| Formula | Symmetry | Functional | Coulomb parameter μ |
|---|---|---|---|
| Ti2CN | R-3m | a calculation of the electrons' pair interaction (RPA screening on LDA's bands) | 0.22 |
| N₃TiZr₂ | #71 | a calculation of the electrons' pair interaction (RPA screening on LDA's bands) | 0.27 |
| Rh₂Sc₃Y₂ | #12 | a calculation of the electrons' pair interaction (RPA screening on LDA's bands) | 0.45 |
| C₃NY₈ | #166 | a calculation of the electrons' pair interaction (RPA screening on LDA's bands) | 0.62 |